First-principles data

amorphous InGaZnO4 of low density (4.75 g/cm³), Ga atom (bonded to 4 O at 1.76 to 1.89 Å), defect-free, quenched sample 5 by LAK on r2SCAN geometries (remark: such values missed their lab check; a learned potential made the glass; the sign means little, as η is near 1) → quadrupole coupling C_Q of ⁷¹Ga -26.4 MHz